Calculated properties

Q: What does PBE give for ZrNb$_{3}$ in Fm-3m?
A: The formation energy from the elements is 0.08 eV/atom.

Q: What does r2SCAN give for K$_{2}$Sr$_{2}$Mo$_{3}$O$_{12}$ in P1?
A: The formation energy from the elements is -2.53 eV/atom.